First-principles data

compound; space group; theory; remark; energy difference ΔE with respect to the I-42d phase [meV/atom]
AgGaS2; R3m; PW91; -; 179.1
SnS2; Fd-3m; DFT (PBE); doubtful: it includes the strain energy of another functional's geometry; -67.08
AgInS2; R3m; DFT-LDA; -; 41.56
low cristobalite (SiO2); -; BKS (force field); doubtful; -27.18
ZnGeAs2; R3m; rSCAN; doubtful: it includes the strain energy of another functional's geometry; 71.10
LiAgF2; R-3m; r2SCAN meta-GGA; doubtful: it includes the strain energy of another functional's geometry; -38.07